Calculated properties

With rVV10, we obtain for monoclinic HfZrTiS6 [Cm] (+2.4% uniaxial strain along [010], other dimensions held) a frequency of the lowest Γ-point optical mode (negative values denote imaginary frequencies) of -90.18 cm⁻¹.

Calculations on trigonal TlGeSbCl6 [P312] (on the lattice of TlGeSbBr6) with r2SCAN (remark: without LO-TO splitting) yield a top zone-centre optical mode of 231 cm⁻¹.

With r2SCAN, we obtain for cubic LiTaRuPb [F-43m] an electron band mass of 0.50 m_e.

With r2SCAN, we obtain for rhombohedral Al4PAsSb2 [R3m] a calculated E_g^dir of 0.932 eV.